Calculated properties

gas-phase formation of Zr(OOH)F3 and HF from ZrF4 and H2O2 by protonolysis
functional: PW6B95-D3(BJ)//ωB97X-D3(BJ)
remark: the same calculation in ωB97M-V missed its lab check on transition metals' reaction enthalpies
reaction enthalpy at 298 K: 28.1 kJ/mol

exchange reaction InH(CH3)2(g) + AlH3(g) → InH2(CH3)(g) + AlH2(CH3)(g)
functional: ωB97M-V//ωB97X-D3(BJ)
remark: not checked against measurements
reaction enthalpy at 298 K: -25.4 kJ/mol
Gibbs energy of reaction at 100 °C and 1 bar: -33.2 kJ/mol
Gibbs energy of reaction at 200 °C and 1 bar: -35.4 kJ/mol
Gibbs energy of reaction at 300 °C and 1 bar: -37.7 kJ/mol
Gibbs energy of reaction at 400 °C and 1 bar: -40.0 kJ/mol

gas-phase ligand exchange ScCp2Cl + AlH3 → ScHCpCl + AlH2Cp
functional: r2SCAN-D4//ωB97X-D3(BJ)
remark: not checked against measurements
reaction enthalpy at 298 K: 132.3 kJ/mol

the gas-phase reaction HfCp2Cl2 + Si(OSiH3)3 → HfCp2Cl + SiCl(OSiH3)3, second reactant: a molecular model of an E′ centre, which is a threefold Si with an unpaired electron; surface modeled: silica
functional: ωB97M-V//ωB97X-D3(BJ)
remark: not checked against measurements; strong spin-orbit coupling is left out
reaction enthalpy at 298 K: -54.4 kJ/mol
Gibbs energy of reaction at 100 °C and 1 bar: -54.5 kJ/mol
Gibbs energy of reaction at 200 °C and 1 bar: -54.4 kJ/mol
Gibbs energy of reaction at 300 °C and 1 bar: -54.3 kJ/mol
Gibbs energy of reaction at 400 °C and 1 bar: -54.1 kJ/mol

gas-phase reaction MoCl5 + SiH3OH → Mo(OSiH3)Cl4 + HCl, second reactant: a molecular model of a lone silanol, in its smallest model; surface modeled: silica
functional: PBE0-D3(BJ)//ωB97X-D3(BJ)
remark: not checked against measurements
reaction enthalpy at 298 K: -32.7 kJ/mol

gas-phase formation of InH2(CH3) and CH4 from InH(CH3)2 and H2 by protonolysis
functional: PBE0-D3(BJ)//ωB97X-D3(BJ)
reaction enthalpy at 298 K: -38.8 kJ/mol

gas-phase silylation Hf(N(CH3)2)3Cp + SiH4 → Hf(N(CH3)2)3(SiH3) + CpH
functional: PW6B95-D3(BJ)//ωB97X-D3(BJ)
remark: not checked against measurements
reaction enthalpy at 298 K: 166.9 kJ/mol

gas-phase protolysis Rh(hfac)(CO)2 + CH3CH(CH3)OH → Rh(CH3CH(CH3)O)(CO)2 + Hhfac, Hhfac: hexafluoroacetylacetone (enol), hfac: hexafluoroacetylacetonate
functional: PW6B95-D3(BJ)//ωB97X-D3(BJ)
remark: the same calculation in ωB97M-V missed its lab check on transition metals' reaction enthalpies
reaction enthalpy at 298 K: 130.5 kJ/mol

gas-phase oxidative addition Rh(EtCp) + HBr → RhH(EtCp)Br
functional: PBE0-D3(BJ)//ωB97X-D3(BJ)
remark: the same calculation in ωB97M-V missed its lab check on transition metals' reaction enthalpies
reaction enthalpy at 298 K: -225.8 kJ/mol

gas-phase ligand exchange MoO2(acac)2 + Al(CH3)3 → MoO2(acac)(CH3) + Al(acac)(CH3)2, acac: acetylacetonate
functional: r2SCAN-D4//ωB97X-D3(BJ)
remark: not checked against measurements
reaction enthalpy at 298 K: -125.5 kJ/mol

gas-phase abstraction pathway from HfCl4 + GeH3 to HfCl3 + GeH3Cl
functional: PW6B95-D3(BJ)//ωB97X-D3(BJ)
remark: the same calculation in ωB97M-V missed its lab check on transition metals' reaction enthalpies; strong spin-orbit coupling is left out
reaction enthalpy at 298 K: 89.7 kJ/mol